Calculated properties

crystal  space group  system  functional  remark  result
tantalum metal (Ta)  #229  substitutional zinc dopant (ZnTa)  PBEsol  this method missed its lab check  diagonal component of the isotropic elastic dipole tensor, P$_{11}$ = P$_{22}$ = P$_{33}$ (positive for lattice expansion) -4.1 eV
the reaction NH* → H* + N* on Si-terminated CoSi2(111)  -  -  r2SCAN+rVV10//rev-vdW-DF2  the same calculation in rev-vdW-DF2 missed its lab check  forward barrier E$_{a}$,fwd, referenced to the adsorbed reactant 1.85 eV